C15H10Br2N2O2 in P-1 / r²SCAN+rVV10 shifted to the HSE06 gap / refractive index at 589 nm for light polarized at 16° to a 1.58 / real part of the refractive index at 589 nm with the electric field 32° off the b axis 2.02 / refractive index at 28° from [001] at a wavelength of 589 nm 2.46
HfGeO4 in I4_1/amd / r²SCAN shifted to the HSE06 gap / zero-frequency electronic refractive index 1.92 / high-frequency dielectric constant 3.70 / index of refraction at 589 nm 1.95 / double refraction at long wavelengths 0.088 / optical birefringence at 589 nm 0.091 / Abbe number Vd 52
CuKS in Pnma / r²SCAN+rVV10 shifted to the HSE06 gap / refractive index na at 589 nm 1.86 / refractive index for 589 nm light polarised parallel to the b-axis 2.35 / index of refraction along c at a wavelength of 589 nm 1.95
LaY2Rh3 in P-3m1 / r2SCAN meta-GGA (remark: metallic, and in good metals electrons carry most of the heat) / bulk modulus divided by modulus of rigidity 5.44 / longitudinal sound velocity 4.00 km/s / transverse sound velocity 1.54 km/s / average elastic wave velocity vm 1.74 km/s / Debye temperature (ΘD) 188 K / glass limit of κ_lat 0.52 W/m·K